First-principles data

Compound  Space group  Functional  Calculated direct gap Eg,dir [eV]
CdPb3S3Se  Pmmm  hybrid DFT (HSE06)  0.622